Calculated properties

With r2SCAN+rVV10 on r2SCAN geometries, we obtain for an extra Mg atom in amorphous silicon oxycarbide with 9% C and no H (charge 0, mean over cells) (remark: not checked against measurements; the glass is a bond-switching model; a lower path may be missing; charge or spin leaves the guest in some cells) a migration barrier over 10 Å from the lowest-energy site of 2.94 eV.

With r2SCAN+rVV10 on r2SCAN geometries, we obtain for an interstitial Sn solute atom in hydrogenated amorphous silicon carbonitride SiCN:H (21% H) (charge 0, mean over cells) (remark: not checked against measurements; the glass is a bond-switching model; the guest binds to a flaw of the glass in some cells; a lower path may be missing; the glass settles at the lowest site, which raises the barrier) a migration barrier over 10 Å from the lowest-energy site of 3.36 eV.

Calculations on an interstitial Ag solute atom in hydrogenated amorphous silicon carbonitride SiCN:H (39% H) (charge 0, mean over cells) with HSE06 on r2SCAN geometries (remark: not checked against measurements; the glass is a bond-switching model) yield a migration barrier over 10 Å from the lowest-energy site of 0.71 eV.

With HSE06 on r2SCAN geometries, we obtain for an interstitial Mg atom in a-SiOₓ (x = 1.75) (charge 0, mean over cells) (remark: not checked against measurements; the glass is a bond-switching model; an electronic state is unsure) a migration barrier over 10 Å from the lowest-energy site of 2.70 eV.

With r2SCAN meta-GGA, we obtain for an Cs atom inserted into amorphous La2O3 (charge +1, mean over cells) (remark: not checked against measurements; a learned potential made the glass; a saddle is unconfirmed; a lower path may be missing; the glass settles at the lowest site, which raises the barrier) a migration barrier over 10 Å from the lowest-energy site of 3.38 eV.

Calculations on a-SiO2 with one OH per six Si and one extra Ag atom (charge 0, mean over cells) with DD-PBE0 on r2SCAN geometries (remark: not checked against measurements; the glass is a bond-switching model; a lower path may be missing) yield a migration barrier over 10 Å from the lowest-energy site of 1.12 eV.

With r2SCAN+rVV10 on r2SCAN geometries, we obtain for an extra Co atom in silicon-rich hydrogenated amorphous silicon nitride (SiN:H) with 13% H (charge +1, mean over cells) (remark: not checked against measurements; the glass is a bond-switching model) a migration barrier over 10 Å from the lowest-energy site of 2.28 eV.

With PBEsol on r2SCAN geometries, we obtain for an Ru atom inserted into amorphous MgAl2O4 (charge +1, mean over cells) (remark: not checked against measurements; a learned potential made the glass; a lower path may be missing; an electronic state is unsure) a migration barrier over 10 Å from the lowest-energy site of 1.77 eV.

With r2SCAN meta-GGA, we obtain for an extra Hf atom in amorphous Si3N4 (charge 0, mean over cells) (remark: not checked against measurements; a learned potential made the glass; the guest binds to a flaw of the glass in some cells; a lower path may be missing) a migration barrier over 10 Å from the lowest-energy site of 5.84 eV.

Calculations on an extra Co atom in amorphous SiO2 of low density (charge 0, mean over cells) with PBEsol on r2SCAN geometries (remark: not checked against measurements; the glass is a bond-switching model; an electronic state is unsure) yield a migration barrier over 10 Å from the lowest-energy site of 1.72 eV.

With DD-PBE0 on r2SCAN geometries, we obtain for bismuth interstitial in hydrogenated silicon nitride glass (SiN:H), 20 at.% hydrogen (charge 0, mean over cells) (remark: not checked against measurements; the glass is a bond-switching model; a lower path may be missing; charge or spin leaves the guest in some cells; an electronic state is unsure) a migration barrier over 10 Å from the lowest-energy site of 4.30 eV.

Calculations on an extra Rb atom in porous organosilicate glass (SiCOH) with two methyl groups to three Si (charge +1, mean over cells) with PBEsol on r2SCAN geometries (remark: not checked against measurements; the glass is a bond-switching model) yield a migration barrier over 10 Å from the lowest-energy site of 0.56 eV.

Calculations on an Rh atom inserted into amorphous Ta3N5 (charge +1, mean over cells) with r2SCAN+rVV10 on r2SCAN geometries (remark: not checked against measurements; a learned potential made the glass) yield a migration barrier over 10 Å from the lowest-energy site of 2.82 eV.

With DD-PBE0 on r2SCAN geometries, we obtain for an extra Ir atom in organosilicate glass (SiCOH) with CH2 as a quarter of its bridges (charge 0, mean over cells) (remark: not checked against measurements; the glass is a bond-switching model; a saddle is unconfirmed; a lower path may be missing) a migration barrier over 10 Å from the lowest-energy site of 3.10 eV.

With r2SCAN meta-GGA, we obtain for an Rh atom inserted into amorphous LaAlO3 (charge 0, mean over cells) (remark: not checked against measurements; a learned potential made the glass) a migration barrier over 10 Å from the lowest-energy site of 1.72 eV.

With HSE06 on r2SCAN geometries, we obtain for an extra Mo atom in organosilicate glass (SiCOH) with two methyl groups to three Si (charge +1, mean over cells) (remark: not checked against measurements; the glass is a bond-switching model; an electronic state is unsure; a lower path may be missing) a migration barrier over 10 Å from the lowest-energy site of 1.54 eV.